Relaxed structures from a DFT study of these cases:
- an O vacancy with added H near the interface of HfSiO4 on Si(001)
- an O vacancy near the interface of HfSiO4 on Si(001)

They can include metastable forms and reference structures, such as a clean host or a free molecule. Learned potentials proposed many of the starting structures, and made any amorphous part.

A periodic cell (H5Hf19O87Si123, charge +1), relaxed in r2SCAN:
234
Lattice="10.8885 0 0 0 10.8885 0 -1.2979 0.0441 32.6726" pbc="T T T"
O 9.223 1.437 0.131
O 1.178 3.945 0.053
O 3.566 6.816 0.05
Si 0.237 5.24 0.449
Si 4.808 5.784 0.439
Si 5.625 10.265 0.474
Si 8.087 2.514 0.624
Si 7.417 8.66 0.627
Si 10.333 0.361 0.681
Si 2.256 2.895 0.737
Si 2.546 7.933 0.738
Si 9.306 4.199 1.719
Si 6.465 1.26 1.768
Si 6.428 6.888 1.793
Si 3.819 4.159 1.895
Si 3.83 9.543 1.858
Si 9.175 9.581 1.875
Si 1.02 1.427 2.037
Si 1.084 6.737 2.059
Si 5.161 2.697 3.146
Si 7.862 5.499 3.079
Si 2.439 0.007 3.222
Si 10.533 8.181 3.216
Si 7.836 0.037 3.273
Si 10.553 2.86 3.277
Si 5.104 8.161 3.282
Si 2.48 5.434 3.38
Si 6.531 4.101 4.485
Si 3.774 1.396 4.569
Si 9.198 1.441 4.589
Si 9.16 6.828 4.558
Si 1.05 9.538 4.557
Si 6.474 9.547 4.616
Si 1.048 4.112 4.678
Si 3.792 6.839 4.687
Si 10.579 0.044 5.902
Si 7.842 2.782 5.934
Si 5.183 5.44 5.928
Si 5.109 0.033 5.952
Si 2.406 2.718 5.974
Si 10.539 5.496 5.954
Si 2.388 8.208 5.969
Si 7.829 8.178 5.958
Si 1.031 1.365 7.325
Si 6.483 1.408 7.28
Si 3.784 4.109 7.282
Si 9.192 4.122 7.323
Si 6.487 6.811 7.336
Si 1.018 6.853 7.302
Si 3.743 9.569 7.33
Si 9.215 9.567 7.266
Si 7.841 0.03 8.619
Si 5.135 2.761 8.642
Si 2.402 5.481 8.618
Si -0.332 8.214 8.648
Si 2.38 0.021 8.704
Si -0.342 2.739 8.67
Si 7.841 5.466 8.708
Si 5.101 8.184 8.676
Si 3.78 1.415 9.991
Si 9.163 1.369 10.026
Si 1.043 4.132 9.978
Si 3.723 6.822 10.037
Si 9.206 6.867 10.019
Si 6.489 9.568 9.999
Si 6.46 4.097 10.057
Si 1.007 9.534 10.053
Si 5.133 0.056 11.345
Si 2.432 2.797 11.314
Si -0.313 5.496 11.339
Si 7.797 2.707 11.413
Si 5.089 5.469 11.404
Si 2.361 8.171 11.421
Si 7.835 8.212 11.379
Si -0.388 10.879 11.39
Si 1.065 1.398 12.566
Si 9.204 4.122 12.649
Si 6.468 6.852 12.724
Si 3.783 9.58 12.675
Si 6.417 1.366 12.829
Si 3.728 4.12 12.788
Si 0.984 6.811 12.803
Si 9.134 9.543 12.827
Si 2.384 0.067 13.945
Si -0.249 2.759 13.884
Si 7.819 5.427 14.028
Si 5.138 8.265 14.07
Si 5.036 2.736 14.194
Si 2.382 5.487 14.172
Si -0.413 8.139 14.186
Si 7.738 10.872 14.232
Si 9.291 1.44 15.225
Si 1.05 9.617 15.299
Si 1.009 4.033 15.423
Si 3.758 6.956 15.427
Si 3.602 1.349 15.499
Si 6.352 4.234 15.454
Si 9.05 6.756 15.546
Si 6.411 9.463 15.707
Si -0.185 0.206 16.57
Si 10.146 4.975 16.618
O 7.145 3.451 16.681
Si 5.436 5.979 16.675
Si 2.536 8.495 16.681
Si 8.707 3.011 16.837
Si 1.976 2.424 16.871
Si 7.238 7.53 16.929
Si 4.707 10.678 16.852
O 0.873 1.253 17.321
O 3.565 9.579 17.579
H 9.935 10.35 17.6
O 1.563 7.691 17.721
H -0.026 5.462 17.896
H 5.038 5.461 18.005
O 5.299 0.701 18.106
O 8.929 2.183 18.186
O 2.34 2.959 18.364
O 7.592 7.532 18.545
Hf 0.55 7.087 19.244
Si 4.822 1.04 19.603
O 3.196 0.676 19.686
O 4.056 7.723 19.746
O 9.987 8.525 19.782
O -0.163 0.419 19.879
Hf 1.577 2.125 20.031
O 9.805 5.853 19.987
Hf 8.985 1.69 20.067
O 1.405 9.108 20.075
Hf 3.366 9.505 20.128
O 5.158 2.491 20.191
O 4.389 5.078 20.235
O 1.943 6.206 20.21
O 7.565 0.401 20.273
O -0.044 3.287 20.252
Hf 8.257 7.301 20.389
O 8.373 3.587 20.547
Si -0.068 9.785 20.465
O 5.257 10.6 20.529
Si 3.531 6.413 20.575
Si 9.741 4.384 20.784
Si 4.324 3.657 21.009
O 2.787 3.205 21.107
O 7.663 9.018 21.303
Si 6.705 10.397 21.451
O 7.093 6.233 21.672
O 1.455 1.001 21.967
O -0.345 9.812 22.05
O 3.648 6.808 22.115
O 3.179 9.804 22.133
O 9.441 1.597 22.164
O 9.996 4.781 22.336
O 9.331 7.39 22.36
O 4.99 3.905 22.501
O 5.761 9.242 22.605
O 6.999 0.581 22.666
Si 2.721 0.367 22.81
O 3.927 1.379 22.938
Si 8.115 1.653 23.177
Hf 7.385 8.004 23.221
Si 9.709 6.087 23.259
Hf -0.099 0.321 23.356
O 7.466 3.112 23.405
Hf 6.642 5.01 23.366
Hf 4.206 8.182 23.41
O 5.759 6.94 23.908
O 8.294 5.957 24.089
O 2.166 7.987 24.073
O 1.915 0.052 24.189
Hf 4.632 2.714 24.242
O 0.087 6.237 24.216
O 8.985 0.955 24.389
O 7.877 9.155 24.664
Si 1.407 6.818 24.924
O 5.739 1.32 25.019
O -0.173 9.957 24.979
O 5.686 4.391 25.165
O 2.491 5.635 25.192
O 4.041 9.255 25.205
O 3.056 3.1 25.351
Hf 1.823 9.419 25.803
Hf 8.928 10.29 25.844
Si 2.563 4.381 26.223
O 1.054 7.655 26.261
Si 5.973 1.113 26.587
Si 4.591 9.305 26.735
O 7.499 0.667 26.921
O 1.102 4.284 26.936
O -1.011 1.153 26.958
O 5.719 8.205 27.101
O 5.096 10.776 27.111
O 5.696 2.518 27.293
Hf 5.752 4.448 27.256
O 1.228 10.606 27.269
O 3.626 4.619 27.448
O 9.013 9.122 27.424
O 3.21 9.115 27.543
O 7.664 4.75 27.754
Si 0.244 0.777 27.851
O 1.169 2.023 28.401
Hf 8.439 1.106 28.696
O 5.203 6.173 28.653
Si 5.835 7.672 28.66
Hf 0.631 4.107 28.789
O 9.599 3.214 28.886
Si 8.507 8.882 28.935
Si 8.685 4.612 29.006
O 7.415 7.674 29.049
O 3.577 0.861 29.077
O -0.883 5.618 29.071
O -0.565 0.32 29.211
O 5.295 3.839 29.516
O 7.87 10.269 29.46
Si 2.346 1.708 29.59
O 1.655 5.729 29.638
O 4.937 8.595 29.612
Hf 3.699 5.064 29.715
Hf 3.374 9.801 29.711
O 7.191 2.081 29.781
O -1.048 8.52 29.843
O 2.441 3.322 29.899
O 1.648 8.783 29.956
O 7.758 4.55 30.344
Si 6.571 3.409 30.429
Hf 0.219 7.032 30.426
O 1.609 0.676 30.612
Hf 0.217 10.115 30.772
O 3.986 5.397 31.598
O 3.859 10.284 31.589
O -0.938 6.12 31.721
O 6.1 3.198 31.949
H 6.533 8.307 31.925
O -1.05 10.817 32.038
O 0.4 8.449 32.079
H 1.662 2.236 32.318

A periodic cell (H5Hf19O87Si123, charge +3), relaxed in r2SCAN:
234
Lattice="10.8885 0 0 0 10.8885 0 -1.2979 0.0441 32.6726" pbc="T T T"
O 1.192 3.939 0.044
O 9.23 1.431 0.124
O 3.585 6.814 0.061
Si 0.238 5.225 0.433
Si 4.818 5.771 0.422
Si 5.623 10.247 0.438
Si 8.085 2.501 0.604
Si 7.426 8.653 0.597
Si 10.339 0.354 0.667
Si 2.267 2.882 0.717
Si 2.543 7.924 0.71
Si 6.47 1.24 1.748
Si 9.312 4.185 1.701
Si 6.444 6.88 1.771
Si 3.834 9.531 1.837
Si 3.831 4.148 1.88
Si 9.179 9.573 1.858
Si 1.029 1.42 2.025
Si 1.093 6.724 2.042
Si 5.179 2.685 3.132
Si 7.879 5.494 3.064
Si 10.549 8.176 3.201
Si 2.457 10.889 3.208
Si 7.846 0.027 3.261
Si 10.563 2.854 3.267
Si 5.12 8.153 3.263
Si 2.496 5.424 3.366
Si 6.546 4.096 4.463
Si 9.174 6.828 4.539
Si 1.062 9.537 4.539
Si 3.788 1.394 4.553
Si 9.204 1.437 4.572
Si 6.482 9.544 4.598
Si 1.06 4.113 4.663
Si 3.804 6.837 4.666
Si 10.596 0.042 5.899
Si 7.857 2.78 5.937
Si 5.205 5.433 5.922
Si 5.127 0.032 5.951
Si 2.429 2.717 5.97
Si 10.558 5.503 5.952
Si 2.407 8.209 5.964
Si 7.85 8.177 5.952
Si 1.045 1.373 7.31
Si 6.491 1.415 7.276
Si 3.801 4.114 7.272
Si 9.207 4.132 7.308
Si 6.501 6.815 7.317
Si 1.032 6.865 7.296
Si 3.756 9.576 7.319
Si 9.226 9.573 7.255
Si 7.861 0.036 8.63
Si 2.428 5.491 8.626
Si 2.399 0.03 8.711
Si -0.314 2.753 8.676
Si 5.151 2.767 8.665
Si 7.862 5.471 8.716
Si -0.314 8.228 8.662
Si 5.123 8.189 8.68
Si 3.786 1.425 10.003
Si 9.178 1.398 10.015
Si 1.071 4.147 9.979
Si 3.748 6.836 10.035
Si 9.221 6.875 10.016
Si 6.506 9.571 9.995
Si 6.478 4.116 10.061
Si 1.024 9.559 10.057
Si -0.365 0.036 11.404
Si 5.155 0.061 11.36
Si 7.829 2.727 11.44
Si 2.456 2.818 11.36
Si -0.283 5.507 11.358
Si 5.116 5.488 11.436
Si 2.387 8.184 11.432
Si 7.849 8.21 11.398
Si 1.046 1.463 12.608
Si 9.227 4.156 12.667
Si 3.806 9.585 12.681
Si 6.443 1.375 12.828
Si 3.777 4.133 12.822
Si 1.026 6.821 12.808
Si 6.497 6.853 12.762
Si 9.153 9.573 12.792
Si 2.41 0.112 13.94
Si -0.251 2.829 14
Si 7.876 5.441 14.099
Si -0.393 8.176 14.147
Si 5.158 8.276 14.113
Si 5.111 2.755 14.243
Si 2.411 5.481 14.213
Si 7.774 10.88 14.229
Si 1.065 9.646 15.239
Si 9.254 1.473 15.269
Si 3.615 1.395 15.486
Si 0.997 4.136 15.532
Si 9.136 6.817 15.534
Si 3.829 6.902 15.463
Si 6.581 4.077 15.554
Si 6.441 9.507 15.71
Si -0.188 0.203 16.559
Si 2.548 8.523 16.632
Si 5.598 5.894 16.657
Si 8.319 2.957 16.828
Si 4.714 10.725 16.846
Si 1.974 2.439 16.903
Si -0.48 5.361 16.921
Si 7.307 7.567 16.912
O 0.838 1.28 17.3
O 9.291 4.184 17.311
O 3.601 9.588 17.445
H 9.953 10.31 17.575
O 1.59 7.812 17.728
H 5.191 5.497 18.035
O 5.196 0.733 18.142
O 8.159 1.981 18.094
H 4.245 7.399 18.333
O 2.389 2.863 18.41
O 7.591 7.558 18.533
Hf 0.436 6.925 19.022
O 4.084 7.569 19.273
Si 4.72 0.982 19.658
O 10.04 8.455 19.709
O -0.246 0.397 19.806
O 3.122 0.557 19.817
Hf 8.862 1.635 19.928
O 9.74 5.777 19.95
O 1.92 6.103 19.994
Hf 1.504 2.058 20.052
O 1.456 9.246 20.116
O -0.147 3.206 20.15
O 7.529 0.31 20.28
O 5.045 2.437 20.264
Si 3.461 6.393 20.328
O 4.364 5.08 20.353
Hf 8.268 7.266 20.382
Hf 3.36 9.385 20.369
Si -0.079 9.758 20.406
O 8.281 3.516 20.47
O 5.224 10.521 20.525
Si 9.65 4.304 20.725
O 2.669 3.225 21.108
Si 4.221 3.61 21.078
O 7.633 8.961 21.314
O 3.578 7.489 21.53
Si 6.672 10.346 21.463
O 7.076 6.182 21.624
O 1.361 1.029 21.992
O -0.411 9.792 21.983
O 9.345 1.55 22.078
O 9.892 4.706 22.285
O 9.303 7.344 22.332
O 3.16 9.91 22.288
O 6.91 0.569 22.646
O 4.891 3.908 22.552
O 5.739 9.237 22.613
Si 2.63 0.466 22.883
O 3.817 1.495 22.965
Si 8.053 1.623 23.114
Si 9.66 6.023 23.215
Hf 7.342 7.944 23.196
Hf -0.2 0.291 23.306
Hf 6.607 4.952 23.321
O 7.407 3.083 23.361
Hf 4.159 8.231 23.41
O 5.611 6.877 23.757
O 2.163 7.875 23.976
O 8.236 5.942 24.055
O 0.062 6.15 24.145
O 1.805 0.11 24.235
O 8.915 0.93 24.337
Hf 4.599 2.719 24.325
O 7.808 9.096 24.645
Si 1.367 6.756 24.865
O -0.256 9.909 24.931
O 5.668 1.244 25.005
O 5.673 4.397 25.16
O 2.448 5.581 25.171
O 3.976 9.264 25.173
O 3.011 3.059 25.418
Hf 1.731 9.409 25.771
Hf 8.856 10.268 25.808
Si 2.511 4.362 26.244
O 0.994 7.626 26.171
Si 5.911 1.072 26.577
Si 4.525 9.272 26.715
O 7.445 0.657 26.903
O -1.064 1.13 26.924
O 1.047 4.288 26.946
O 5.637 8.146 27.053
O 5.063 10.722 27.12
O 5.603 2.496 27.239
O 1.151 10.557 27.249
Hf 5.713 4.43 27.259
O 8.968 9.12 27.397
O 3.58 4.629 27.457
O 3.136 9.086 27.504
O 7.623 4.711 27.747
Si 0.19 0.76 27.82
O 1.134 1.996 28.363
Si 5.79 7.648 28.625
Hf 8.394 1.088 28.673
O 5.177 6.144 28.656
Hf 0.587 4.078 28.794
O 9.559 3.188 28.883
Si 8.463 8.87 28.907
O 3.541 0.835 29.039
Si 8.645 4.585 28.999
O 7.371 7.663 29.003
O -0.926 5.595 29.069
O -0.608 0.313 29.19
O 7.831 10.254 29.447
O 5.251 3.807 29.502
Si 2.311 1.683 29.552
O 1.615 5.704 29.644
O 4.894 8.582 29.567
Hf 3.66 5.042 29.701
Hf 3.333 9.784 29.679
O 7.143 2.06 29.759
O -1.091 8.503 29.816
O 2.4 3.294 29.879
O 1.607 8.759 29.926
O 7.718 4.529 30.337
Si 6.532 3.387 30.413
Hf 0.175 7.013 30.393
O 1.582 0.646 30.578
Hf 0.184 10.092 30.731
O 3.977 5.372 31.588
O 3.838 10.266 31.564
O -0.967 6.109 31.715
O 6.077 3.175 31.941
H 6.552 8.294 31.901
O -1.046 10.797 32.037
O 0.39 8.426 32.057
H 1.672 2.214 32.304

A periodic cell (H5Hf19O87Si123, charge +3), relaxed in r2SCAN:
234
Lattice="10.8885 0 0 0 10.8885 0 -1.2979 0.0441 32.6726" pbc="T T T"
O 9.235 1.444 0.13
O 1.197 3.953 0.051
O 3.589 6.827 0.064
Si 0.241 5.238 0.44
Si 4.821 5.784 0.429
Si 5.625 10.259 0.443
Si 8.088 2.513 0.608
Si 7.43 8.666 0.605
Si 10.342 0.366 0.672
Si 2.272 2.897 0.726
Si 2.546 7.937 0.713
Si 9.315 4.198 1.706
Si 6.473 1.254 1.754
Si 6.447 6.893 1.778
Si 3.837 9.543 1.843
Si 3.834 4.162 1.889
Si 9.183 9.587 1.866
Si 1.033 1.432 2.03
Si 1.097 6.739 2.048
Si 5.183 2.699 3.14
Si 7.883 5.507 3.073
Si 2.46 0.014 3.216
Si 10.553 8.19 3.209
Si 7.849 0.042 3.269
Si 10.567 2.867 3.273
Si 5.123 8.167 3.271
Si 2.499 5.44 3.374
Si 6.552 4.109 4.474
Si 9.18 6.84 4.548
Si 1.068 9.549 4.549
Si 3.793 1.406 4.562
Si 9.211 1.449 4.581
Si 6.488 9.556 4.606
Si 1.065 4.125 4.67
Si 3.811 6.849 4.676
Si 10.602 0.055 5.91
Si 7.863 2.793 5.948
Si 5.21 5.446 5.934
Si 5.133 0.045 5.961
Si 2.434 2.731 5.98
Si 10.564 5.516 5.962
Si 2.413 8.222 5.976
Si 7.855 8.19 5.963
Si 1.054 1.384 7.322
Si 6.5 1.425 7.287
Si 3.809 4.124 7.284
Si 9.216 4.144 7.32
Si 6.51 6.826 7.329
Si 1.04 6.875 7.308
Si 3.764 9.587 7.331
Si 9.234 9.584 7.266
Si 7.869 0.047 8.644
Si 2.435 5.501 8.64
Si 2.408 0.043 8.725
Si -0.306 2.766 8.69
Si 5.158 2.778 8.677
Si 7.87 5.483 8.729
Si -0.305 8.241 8.675
Si 5.132 8.202 8.694
Si 3.798 1.433 10.019
Si 9.188 1.408 10.027
Si 1.081 4.156 9.997
Si 3.756 6.847 10.047
Si 9.233 6.887 10.029
Si 6.517 9.581 10.011
Si 6.488 4.125 10.074
Si 1.033 9.571 10.072
Si -0.356 0.05 11.422
Si 5.166 0.071 11.38
Si 2.466 2.824 11.379
Si -0.272 5.522 11.374
Si 5.124 5.5 11.448
Si 2.397 8.197 11.448
Si 7.863 8.223 11.415
Si 7.838 2.736 11.454
Si 1.06 1.468 12.633
Si 9.237 4.166 12.678
Si 3.817 9.593 12.7
Si 6.458 1.384 12.848
Si 3.786 4.144 12.836
Si 1.035 6.837 12.827
Si 6.508 6.862 12.772
Si 9.167 9.586 12.812
Si 2.416 0.108 13.97
Si -0.24 2.846 14.015
Si 7.88 5.447 14.109
Si 5.17 8.279 14.128
Si 2.425 5.5 14.228
Si -0.376 8.199 14.174
Si 5.126 2.772 14.256
Si 7.789 10.89 14.256
Si 9.282 1.482 15.289
Si 1.1 9.632 15.3
Si 3.627 1.411 15.491
Si 9.124 6.843 15.536
Si 3.856 6.898 15.483
Si 6.585 4.098 15.573
Si 1.004 4.162 15.551
Si 6.445 9.512 15.73
Si -0.156 0.22 16.59
Si 5.589 5.895 16.706
Si 2.608 8.493 16.687
Si 8.328 2.972 16.832
Si 1.992 2.464 16.905
Si -0.5 5.393 16.923
Si 7.296 7.563 16.93
Si 4.718 10.74 16.856
O 9.292 4.204 17.33
O 0.859 1.304 17.363
O 3.588 9.637 17.46
H 9.961 10.341 17.598
O 1.603 7.764 17.745
O 5.216 0.75 18.147
O 8.179 1.986 18.096
H 5.192 5.467 18.066
O 2.416 2.901 18.408
O 7.626 7.534 18.545
Hf 0.424 6.941 19.017
O 3.971 7.64 19.241
Si 4.722 0.969 19.66
O 10.05 8.445 19.69
O -0.202 0.376 19.803
O 3.126 0.542 19.795
Hf 8.88 1.612 19.918
Hf 1.512 1.995 19.996
O 9.804 5.763 19.981
O 2.02 5.921 20.015
O 1.468 9.163 20.122
O -0.096 3.208 20.155
O 7.552 0.29 20.273
O 5.029 2.422 20.281
H 1.959 4.971 20.296
O 4.455 5.087 20.321
Si 3.644 6.463 20.274
Hf 3.407 9.308 20.312
Hf 8.273 7.244 20.393
Si -0.044 9.733 20.407
O 8.315 3.5 20.459
O 5.238 10.512 20.52
Si 9.678 4.28 20.739
O 2.638 3.345 21.015
Si 4.229 3.63 21.058
O 7.649 8.944 21.309
Si 6.684 10.331 21.457
O 7.081 6.166 21.626
O 3.583 7.407 21.597
O 1.389 1.024 21.952
O -0.395 9.782 21.977
O 9.362 1.548 22.062
O 9.919 4.684 22.299
O 9.315 7.323 22.334
O 3.19 9.882 22.27
O 4.869 3.921 22.547
O 6.929 0.559 22.636
O 5.76 9.226 22.607
Si 2.655 0.438 22.84
O 3.811 1.51 22.919
Si 8.066 1.622 23.099
Si 9.669 6.006 23.225
Hf 7.352 7.938 23.203
Hf -0.178 0.293 23.293
O 7.411 3.08 23.338
Hf 6.6 4.947 23.333
Hf 4.161 8.235 23.41
O 5.63 6.881 23.771
O 2.161 7.889 23.993
O 8.243 5.922 24.057
O 1.822 0.106 24.198
O 0.07 6.146 24.154
O 8.934 0.937 24.322
Hf 4.571 2.717 24.311
O 7.827 9.1 24.64
Si 1.369 6.767 24.878
O -0.241 9.922 24.92
O 5.641 1.249 25.001
O 5.663 4.381 25.156
O 2.454 5.595 25.183
O 3.98 9.274 25.176
O 2.992 3.065 25.411
Hf 1.742 9.417 25.762
Hf 8.87 10.278 25.801
Si 2.508 4.368 26.248
O 0.989 7.64 26.18
Si 5.91 1.075 26.57
Si 4.526 9.277 26.719
O 7.451 0.665 26.881
O -1.059 1.141 26.919
O 1.044 4.3 26.95
O 5.636 8.147 27.052
O 5.071 10.724 27.126
O 5.614 2.495 27.245
O 1.162 10.583 27.229
Hf 5.711 4.427 27.264
O 8.976 9.128 27.389
O 3.581 4.623 27.459
O 3.136 9.094 27.506
O 7.622 4.718 27.746
Si 0.196 0.772 27.815
O 1.135 2.008 28.367
Si 5.792 7.651 28.624
Hf 8.395 1.097 28.661
O 5.176 6.147 28.657
Hf 0.588 4.089 28.799
O 9.56 3.197 28.879
Si 8.467 8.877 28.898
O 3.538 0.842 29.043
Si 8.646 4.594 28.998
O 7.375 7.67 28.995
O -0.925 5.603 29.07
O -0.605 0.318 29.181
O 7.831 10.262 29.432
O 5.254 3.812 29.503
Si 2.31 1.692 29.558
O 1.617 5.714 29.648
O 4.897 8.587 29.567
Hf 3.662 5.048 29.709
Hf 3.338 9.79 29.684
O 7.149 2.066 29.756
O -1.091 8.512 29.814
O 2.402 3.303 29.885
O 1.608 8.772 29.926
O 7.719 4.536 30.336
Si 6.536 3.391 30.413
Hf 0.176 7.024 30.396
O 1.578 0.66 30.585
Hf 0.183 10.104 30.732
O 3.979 5.381 31.593
O 3.841 10.274 31.568
O -0.964 6.12 31.718
O 6.082 3.182 31.942
H 6.555 8.308 31.909
O -1.048 10.807 32.037
O 0.393 8.438 32.058
H 1.679 2.23 32.312

A periodic cell (H5Hf19O87Si123, charge +3), relaxed in r2SCAN:
234
Lattice="10.8885 0 0 0 10.8885 0 -1.2979 0.0441 32.6726" pbc="T T T"
O 1.21 3.945 0.049
O 9.246 1.442 0.131
O 3.602 6.823 0.064
Si 0.254 5.229 0.438
Si 4.833 5.778 0.426
Si 5.635 10.253 0.439
Si 8.099 2.51 0.611
Si 7.443 8.662 0.6
Si 10.353 0.362 0.673
Si 2.285 2.889 0.722
Si 2.557 7.93 0.712
Si 9.329 4.193 1.707
Si 6.484 1.247 1.752
Si 6.462 6.887 1.772
Si 3.849 9.538 1.84
Si 3.848 4.155 1.885
Si 9.194 9.581 1.863
Si 1.047 1.427 2.029
Si 1.109 6.73 2.046
Si 5.197 2.694 3.136
Si 7.897 5.504 3.068
Si 2.475 0.01 3.212
Si 10.567 8.185 3.204
Si 7.863 0.036 3.265
Si 10.582 2.862 3.271
Si 5.138 8.161 3.264
Si 2.514 5.432 3.37
Si 6.564 4.108 4.468
Si 9.191 6.84 4.543
Si 1.079 9.548 4.544
Si 3.805 1.405 4.557
Si 9.221 1.447 4.576
Si 6.498 9.555 4.6
Si 1.077 4.123 4.667
Si 3.822 6.847 4.67
Si 10.614 0.054 5.902
Si 7.876 2.792 5.94
Si 5.224 5.445 5.927
Si 5.146 0.043 5.954
Si 2.447 2.729 5.973
Si 10.577 5.514 5.955
Si 2.427 8.22 5.968
Si 7.867 8.19 5.954
Si 1.062 1.387 7.314
Si 6.509 1.428 7.279
Si 3.818 4.128 7.276
Si 9.226 4.146 7.311
Si 6.52 6.832 7.32
Si 1.049 6.878 7.299
Si 3.774 9.59 7.322
Si 9.242 9.588 7.257
Si 7.88 0.052 8.634
Si 2.447 5.505 8.631
Si 2.419 0.045 8.713
Si -0.293 2.769 8.68
Si 5.17 2.781 8.666
Si 7.883 5.487 8.716
Si -0.297 8.241 8.662
Si 5.143 8.206 8.684
Si 3.804 1.441 10.005
Si 9.196 1.418 10.018
Si 1.09 4.163 9.987
Si 3.766 6.853 10.036
Si 9.243 6.889 10.021
Si 6.525 9.59 10
Si 6.496 4.136 10.058
Si 1.039 9.575 10.054
Si -0.343 0.054 11.403
Si 5.174 0.083 11.365
Si 2.478 2.834 11.366
Si 7.849 2.755 11.44
Si -0.258 5.525 11.368
Si 5.135 5.504 11.436
Si 2.401 8.201 11.428
Si 7.87 8.225 11.398
Si 1.066 1.48 12.611
Si 9.245 4.181 12.678
Si 3.813 9.605 12.673
Si 6.458 1.415 12.826
Si 3.798 4.154 12.828
Si 1.056 6.836 12.819
Si 6.519 6.867 12.762
Si 9.178 9.587 12.786
Si 2.43 0.131 13.946
Si -0.229 2.847 14.002
Si 7.893 5.464 14.117
Si -0.358 8.203 14.148
Si 5.149 8.274 14.093
Si 7.801 0.027 14.199
Si 2.446 5.498 14.232
Si 5.139 2.796 14.259
Si 9.283 1.482 15.265
Si 1.117 9.641 15.251
Si 3.635 1.43 15.48
Si 1.016 4.153 15.538
Si 9.183 6.836 15.541
Si 3.872 6.904 15.502
Si 6.608 4.114 15.593
Si 6.418 9.567 15.635
Si -0.156 0.202 16.546
Si 5.64 5.934 16.738
Si 2.594 8.506 16.668
Si 8.346 2.952 16.836
Si 7.308 7.664 16.775
Si 4.707 10.754 16.845
Si 1.988 2.451 16.905
Si -0.455 5.362 16.945
O 0.852 1.288 17.299
O 9.311 4.184 17.324
O 3.589 9.642 17.422
H 9.968 10.314 17.558
O 1.543 7.815 17.684
O 8.199 1.958 18.093
H 5.316 5.573 18.138
O 5.223 0.723 18.152
O 2.413 2.861 18.41
O 7.597 7.989 18.492
H 7.742 8.942 18.629
Hf 0.486 6.929 19.039
O 3.978 7.642 19.26
Si 4.712 0.96 19.665
O 10.023 8.428 19.734
O -0.222 0.35 19.805
O 3.125 0.525 19.8
Hf 8.892 1.583 19.926
O 9.726 5.738 19.942
Hf 1.545 2.028 20.05
O 1.929 6.072 19.994
O -0.132 3.16 20.142
O 1.456 9.153 20.11
O 7.587 0.2 20.243
O 5.046 2.422 20.258
O 4.374 5.086 20.313
Si 3.495 6.442 20.254
Hf 3.399 9.278 20.318
Si -0.049 9.717 20.417
O 8.299 3.464 20.47
Hf 8.334 7.193 20.507
O 5.24 10.504 20.528
Si 9.668 4.252 20.719
Si 4.231 3.63 21.043
O 2.686 3.208 21.108
O 7.625 8.904 21.325
Si 6.678 10.312 21.456
O 7.098 6.134 21.628
O 3.57 7.401 21.598
O 1.375 0.984 21.983
O -0.399 9.754 21.992
O 9.363 1.521 22.07
O 9.914 4.674 22.278
O 9.319 7.296 22.331
O 3.177 9.851 22.285
O 4.899 3.894 22.536
O 6.924 0.568 22.604
O 5.752 9.221 22.634
Si 2.643 0.4 22.863
O 3.819 1.446 22.96
Si 8.069 1.606 23.104
Si 9.668 5.967 23.233
Hf 7.309 7.932 23.239
Hf -0.182 0.262 23.305
O 7.437 3.071 23.356
Hf 6.593 4.913 23.357
Hf 4.125 8.206 23.391
O 5.619 6.86 23.772
O 2.135 7.871 24.004
O 8.241 5.91 24.055
O 1.813 0.071 24.224
O 0.057 6.121 24.169
O 8.919 0.904 24.328
Hf 4.562 2.694 24.296
O 7.809 9.081 24.666
Si 1.36 6.74 24.89
O -0.252 9.889 24.938
O 5.682 1.271 25
O 5.666 4.365 25.163
O 2.451 5.571 25.181
O 3.96 9.237 25.179
O 2.998 3.043 25.418
Hf 1.735 9.387 25.777
Hf 8.868 10.262 25.817
Si 2.512 4.348 26.249
O 0.988 7.605 26.199
Si 5.918 1.071 26.57
Si 4.523 9.265 26.712
O 7.449 0.643 26.901
O -1.06 1.123 26.925
O 1.047 4.282 26.952
O 5.643 8.149 27.06
O 5.056 10.723 27.094
O 1.154 10.552 27.249
O 5.627 2.482 27.265
Hf 5.715 4.412 27.269
O 8.975 9.111 27.404
O 3.583 4.607 27.461
O 3.143 9.08 27.519
O 7.626 4.712 27.748
Si 0.195 0.755 27.822
O 1.138 1.991 28.366
Si 5.792 7.643 28.628
Hf 8.394 1.084 28.675
O 5.174 6.139 28.654
Hf 0.591 4.074 28.8
O 9.563 3.188 28.88
Si 8.465 8.864 28.913
O 3.546 0.828 29.04
Si 8.651 4.587 28.998
O 7.373 7.657 29.008
O -0.918 5.594 29.07
O -0.607 0.312 29.192
O 7.832 10.25 29.448
O 5.262 3.805 29.509
Si 2.317 1.677 29.553
O 1.622 5.7 29.649
O 4.899 8.574 29.578
Hf 3.665 5.037 29.706
Hf 3.338 9.777 29.682
O 7.156 2.057 29.775
O -1.09 8.501 29.825
O 2.407 3.288 29.882
O 1.609 8.754 29.928
O 7.726 4.531 30.338
Si 6.543 3.388 30.42
Hf 0.184 7.014 30.393
O 1.587 0.641 30.579
Hf 0.187 10.091 30.733
O 3.986 5.372 31.591
O 3.847 10.267 31.567
O -0.956 6.112 31.719
O 6.09 3.184 31.95
H 6.57 8.305 31.904
O -1.036 10.802 32.041
O 0.4 8.429 32.062
H 1.691 2.221 32.308
